DFT results

## Zn2Mg3Te5 [I-4m2], [001] axis strained by +2.25%, remaining dimensions unchanged
DFT-PBEsol results
remark: without LO-TO splitting
highest zone-center phonon frequency: 290 cm-1

## GeSe2O6 [P2_1/c]
DFT (r2SCAN) results
lowest optical phonon at the zone centre (negative if imaginary): 78.66 cm⁻¹
mean electronic relative permittivity: 3.331
long-wavelength refractive index (mean over directions): 1.825